Computed values

compound & symmetry & system & theory & remark & result \\
\hline
hexagonal CuCo5 & P-6m2, hexagonal & (11-20) face, slab thickness = 7.4 Å & r2SCAN & - & density of states within about 0.2 eV of the Fermi energy 0.777 states/eV per atom; spin polarization near EF -65.18 %; maximum site-projected spin moment 2.095 μ_B \\
triclinic BiTeSe4 & P-1, triclinic & 2D form, thickness 1 layer & r²SCAN+D3(BJ) & - & WF 5.84 eV \\
MgZn3O4 & Cc & Cu substituting for Zn (site 3 of 3), 1 in 12 & r2SCAN & - & unit cell dimension a 6.513 Å; lattice parameter b 11.14 Å; unit-cell edge length c 6.124 Å; mean dopant-site bond length (CN = 4) 1.981 Å; relative change in volume per atom -0.134 % \\
AgCuTeO & P4/nmm & (100) surface, 11.3 Å film & PBEsol & - & density of states within about 0.2 eV of the Fermi energy 0.440 states/eV per atom \\
tetragonal Ga4Pt3RhCa2 & P-4m2, tetragonal & C_i^{0}, relative to the pure elements, supercell of 30 atoms & HSE06 & doubtful: it includes the strain energy of another functional's geometry & E_f 3.31 eV \\
trigonal Te & P3_121, trigonal & Cu_Te, 1 of 27 replaced & HSE06 & doubtful: it includes the strain energy of another functional's geometry & energy of substitution 0.96 eV \\
orthorhombic RuNb3 & Cmcm, orthorhombic & (0 0 1) face, slab thickness = 4.5 Å & PBEsol & - & density of states within about 0.2 eV of the Fermi energy 1.308 states/eV per atom \\
rhombohedral VTi7C4 & R3m, rhombohedral & - & r²SCAN+SOC & - & formation energy -0.75 eV atom⁻¹ \\
rhombohedral Al3Ga2P5 & R3m, rhombohedral & (11-20) face, slab thickness = 7.7 Å & HSEsol & - & calculated minimum vertical band gap 2.237 eV \\
orthorhombic Ga3In4Sb7 & Imm2, orthorhombic & Ti_In (site 1 of 4), 1 of 8 replaced & BEEF-vdW & doubtful: the moment doesn't fit the electron count, so bands are partly filled on this k-mesh & total spin moment per cell 0.694 μ_B; maximum site-projected spin moment 0.667 μ_B \\
Sr2Ca2Au & C2/m & K substituting for Sr, 1 in 12 & HSE06 & doubtful: the cells may differ in a second way, such as a distortion that only some of them made, so their differences needn't come from the stated change & density of states within about 0.4 eV of the Fermi energy 0.802 states/eV per atom \\
hexagonal Al3Au7 & P6_3mc, hexagonal & - & PBEsol & - & density of states within about 0.4 eV of the Fermi energy 0.280 states/eV per atom \\
trigonal NiSe & P-3m1, trigonal & - & BEEF-vdW & - & density of states within about 0.2 eV of the Fermi energy 0.973 states/eV per atom; average Fermi velocity 3.145 10⁵ m/s \\
hexagonal TiS & P-6m2, hexagonal & W_Ti, 1 of 18 replaced & r2SCAN & - & unit cell dimension a 3.265 Å; unit-cell edge length c 3.201 Å; mean dopant-site bond length (CN = 6) 2.475 Å; relative change in volume per atom -0.368 % \\
orthorhombic Bi2CdCa2 & Cmc2_1, orthorhombic & (1 0 0) face, slab thickness = 7.1 Å & PBEsol & - & CBM depth below vacuum 3.81 eV \\
rock-salt TaC & Fm-3m & - & HSE06 & - & density of states within about 0.4 eV of the Fermi energy 0.269 states/eV per atom \\
Rb3PoH & R-3m & - & HSE06 & - & calculated widest band gap in the vicinity of the Fermi level 2.791 eV; calculated energy separation between the highest filled and lowest empty states 2.791 eV \\
tetragonal BiLa2O2 & I4/mmm, tetragonal & vanadium replacing La, 1 of 10 replaced & mBEEF & doubtful: it includes the strain energy of another functional's geometry & energy of substitution 4.27 eV \\
orthorhombic AgPdPtMg & Pmmm, orthorhombic & V_Pt^{0}, relative to the pure elements, supercell of 32 atoms & HSE06 & doubtful: it includes the strain energy of another functional's geometry & E_f 1.41 eV \\
cubic Al2CuRh & Fm-3m, cubic & Sn_Al, 1 of 16 replaced & LDA & doubtful: it includes the strain energy of another functional's geometry & energy of substitution 1.64 eV \\
rhombohedral ZrBiLaSrO6 & R3, rhombohedral & - & PBEsol & - & volume per atom 15.7 A^3/atom \\
MoW3S4Te4 & - & Cl_S (site 2 of 2) in a sheet, 1 of 12 replaced & BEEF-vdW & doubtful & WF 4.13 eV \\
tetragonal In5LiPr & P4/mmm, tetragonal & - & PBEsol & - & unit cell dimension a 4.713 Å; unit-cell edge length c 7.474 Å; mass density 7.220 g/cm3; average distance from each atom to its closest neighbor 2.925 Å; average distance from Pr to its 12 nearest neighbors 3.274 Å \\
tetragonal AlZn4Sc5 & P4/mmm, tetragonal & - & PBEsol & - & frequency of the lowest Γ-point optical mode (negative values denote imaginary frequencies) 75.27 cm^-1 \\
tetragonal Cr2MoW3 & P4/mmm, tetragonal & (1 1 0) face, slab thickness = 4.3 Å & BLYP & - & density of states within about 0.2 eV of the Fermi energy 1.200 states/eV per atom \\
tetragonal Ni6PdPt2 & P4_2/mnm, tetragonal & (1 0 0) face, slab thickness = 7.7 Å & PBEsol & - & average distance from each atom to its closest neighbor 2.426 Å; distance between the top and bottom atomic planes of the slab 6.363 Å; minimum distance between any two atoms 2.320 Å \\
trigonal MgAs2O6 & P-31m, trigonal & - & SCAN+rVV10 & - & me* 0.38 m₀ \\
orthorhombic Sc5Sb4Bi & Immm, orthorhombic & Sc_i^{0}, relative to the pure elements, supercell of 30 atoms & PBEsol & - & E_f 2.53 eV \\
tetragonal Al4NiCoRu2 & P4/mmm, tetragonal & Mn_Ru (site 1 of 2), 1 of 8 replaced & r2SCAN & - & density of states within about 0.4 eV of the Fermi energy 0.275 states/eV per atom; spin polarization near EF -10.83 %; total spin moment per cell 2.335 μ_B; maximum site-projected spin moment 2.867 μ_B \\
tetragonal InAuTe2 & I-42m, tetragonal & - & MACE-MPA-0+D3(BJ) (machine-learned potential) & - & formation energy -0.16 eV atom⁻¹ \\
tetragonal Al4Ni2CoFeIr4Zr4 & I-42m, tetragonal & - & PBEsol & - & mass density 10.34 g/cm3; average distance from each atom to its closest neighbor 2.674 Å; unit cell dimension a 6.165 Å; unit-cell edge length c 12.45 Å; average distance from Co to its 8 nearest neighbors 2.678 Å; average distance from Fe to its 8 nearest neighbors 2.671 Å \\
hexagonal CuNi3Co3 & P6_3/m, hexagonal & (10-10) face, slab thickness = 11.3 Å & mBEEF & doubtful: it includes the strain energy of another functional's geometry & E_surf 2.03 J/m² \\